DFT results

| crystal | case | theory | remark | QTAIM charge of the reacting Cu atom at the transition state [e] | QTAIM charge of the reacting C atom at the transition state [e] | QTAIM charge of the reacting H atom at the transition state [e] |
|---|---|---|---|---|---|---|
| clean Cu(111) | reaction Hf(NMe2)4 → C8H23HfN4* + H* (by C-H scission; Hf(NMe2)4 = tetrakis(dimethylamido)hafnium) at a full inhibitor layer of pivalic acid (bound by tBuCOOH → C5H9O2* + ½ H2; 3.4 per nm²), less one molecule per cell,, 1.48 nm² of surface per supercell | r²SCAN+rVV10 | the inhibitors move aside, over an unknown barrier | 0.09 | 0.55 | -0.23 |